Simulation summary

Formula; Symmetry; System; Functional; Remark; Result
w-InN; -; W_i; r²SCAN; the guest may have taken a host atom's site; shortest W–N separation, defect charge +6 1.87 Å
BN; F-43m, no. 216; W_B; HSE; -; "shortest W–N separation, defect charge -1 1.83 Å; displacement of W from the lattice site in charge state -1 0.23 Å"
YAl3N4; Cm, no. 8; W_Y, ordered phase of the alloy; DD-RSH-CAM; -; "shortest W–N separation, defect charge 0 1.94 Å; displacement of W from the lattice site in charge state 0 0.24 Å"
ordered Sc0.125Al0.875N; Cm, no. 8; W_Sc, ordered phase of the alloy; DD-RSH-CAM; -; "shortest W–N separation, defect charge 0 1.98 Å; displacement of W from the lattice site in charge state 0 0.24 Å; shortest W–N separation, defect charge -2 2.10 Å; displacement of W from the lattice site in charge state -2 0.33 Å"
ordered In0.125Al0.875N; Cm, no. 8; W_In, ordered phase of the alloy; r²SCAN; -; "shortest W–N separation, defect charge +3 1.87 Å; displacement of W from the lattice site in charge state +3 0.05 Å; shortest W–N separation, defect charge +2 1.91 Å; displacement of W from the lattice site in charge state +2 0.07 Å; shortest W–N separation, defect charge +1 1.98 Å; displacement of W from the lattice site in charge state +1 0.14 Å"
ordered Ga0.125Al0.875N; Cm, no. 8; W_i, ordered phase of the alloy; HSE; -; "shortest W–N separation, defect charge +5 1.83 Å; shortest W–N separation, defect charge +4 1.98 Å; shortest W–N separation, defect charge +3 2.10 Å; shortest W–N separation, defect charge +2 2.08 Å; shortest W–N separation, defect charge +1 2.21 Å; shortest W–N separation, defect charge 0 2.21 Å"
wurtzite GaN; -; W_Ga; DD-RSH-CAM; -; "shortest W–N separation, defect charge +3 1.86 Å; displacement of W from the lattice site in charge state +3 0.03 Å; shortest W–N separation, defect charge +2 1.91 Å; displacement of W from the lattice site in charge state +2 0.06 Å; shortest W–N separation, defect charge +1 1.97 Å; displacement of W from the lattice site in charge state +1 0.09 Å"
Al7BN8; Cm; W on Al's site, an ordered alloy, on the 4b site with 4 N neighbours at a mean 1.90 Å; r²SCAN; -; "shortest W–N separation, defect charge -1 2.05 Å; displacement of W from the lattice site in charge state -1 0.31 Å"
orthorhombic Ta3N5; -; W_i; HSE; this charge state isn't settled; "shortest W–N separation, defect charge +6 1.97 Å; shortest W–N separation, defect charge +5 2.11 Å; shortest W–N separation, defect charge +4 2.14 Å; shortest W–N separation, defect charge +2 2.17 Å"